* Ca-doped polar orthorhombic ZrO₂ (Pca2₁) with Ca on 3.12% of cation sites and charge-compensating vacancies on 1.56% of O sites, (001) film with εxx = εyy = -2% in the film plane, one Zr₃₁CaO₆₃ SQS supercell, all polar units switched together via the tetragonal phase: HSE06 on r2SCAN+rVV10 geometries calculated Eg (at the transition state) 5.34 eV
* polar orthorhombic (Pca21) ZrO2 with uncompensated vacancies on 1.56% of the O sites, (001) film at 0% biaxial strain, Zr32O63 cell: LDA (remark: not checked against measurements) calculated Eg (counting any defect levels) 1.32 eV